Calculated properties

r²SCAN+rVV10 run on BaNb2O6(001) with an YSi(010) overlayer finished: minimum distance across the interface d_min = 2.16 angstrom, interfacial dipole = -1.43 eV